Computed values

A (001)-cut slab of CoAl6 (~13 Å thick, outermost Al replaced by Ti) was studied in GGA-PBE, where its net moment equals 0.04 μB/atom. Within r2SCAN meta-GGA, tetragonal RhCo4 [I4/m, #87] is found to have a net moment of 1.68 μB/atom. Within MS2, tetragonal Mn2CoCuSb2 [P-4m2, #115] is found to have a net moment of 1.33 μB/atom. The (001) surface of Co3Se4 [C2/m] (15.8 Å film) was studied in GGA-PBEsol, where its net moment equals 0.11 μB/atom. Within GGA-PBEsol, orthorhombic Ni6CuAu5 [Pmm2, #25] (remark: doubtful) is found to have a net moment of 0.16 μB/atom. Within HSE06 hybrid DFT, a 2D slab of brucite-type H2FeO2 (3 ML) is found to have a net moment of 0.80 μB/atom. triclinic CsCrAsPTe7 [P1, #1] was studied in PW91, where its net moment equals 0.27 μB/atom. Within GGA-PBEsol, a (110)-cut slab of Nb (~12 Å thick, outermost Nb replaced by Fe) is found to have a net moment of 0.92 μB/atom. cubic Mn12Si3Ge [Pm-3m, #221] was studied in PW91 (remark: doubtful), where its net moment equals 0.26 μB/atom. Within GGA-PBEsol, cubic EuO [Fm-3m, #225] is found to have a net moment of 3.45 μB/atom. In experiments on it, the saturation moment per atom is 3.5 μB (cubic). Within GGA-PBE, the (100) surface of TiNbO4 [I-4m2] (3.9 Å film) is found to have a net moment of 0.00 μB/atom. Within GGA-PBEsol, Fe3Ni2Au3 [P2/m] is found to have a net moment of 1.16 μB/atom.